Calculations on the reaction Al(CH3CH(CH2)CH3)3* → Al(CH3CH(CH2)CH3)2* + CH3CH(CH2)CH3* on Al/Ni-terminated NiAl(110) precovered with 1.8 dmap per nm² (1.64 nm² cell, dmap: 1-dimethylamino-2-propoxide) with rev-vdW-DF2 (remark: the layer rearranges into a higher form than its reference, and a lower one may exist; the search may have missed a lower arrangement of the layer) yield a length of the breaking Al-C bond in the transition state of 3.01 angstrom, an imaginary frequency of the transition state (magnitude, rigid slab) of 44 cm^-1, a net Bader charge of the adsorbate at the transition state of -0.24 e and a ZPE correction to E$_a$,fwd of 0.01 eV. With rev-vdW-DF2, we obtain for the reaction Al(C2H5)* + H* → Al* + C2H6* on Al-terminated Ni2Al3(10-11) a length of the breaking Al-C bond in the transition state of 2.25 angstrom, a carbon-hydrogen distance in the activated complex (bond being formed) of 1.53 angstrom, an imaginary frequency of the transition state (magnitude, rigid slab) of 1351 cm^-1, a net Bader charge of the adsorbate at the transition state of -0.32 e and a ZPE correction to E$_a$,fwd of -0.04 eV.